Calculated properties

- NiSi$_2$ (nickel disilicide) (Fm-3m, cubic), freestanding 0.93 nm (111) film, 9 atomic layers, Si termination top and bottom, bulk-truncated d$_{12}$(Si–Ni) = 0.78 Å: r2SCAN (remark: this method missed its lab check on elements' work functions) electron work function 4.56 eV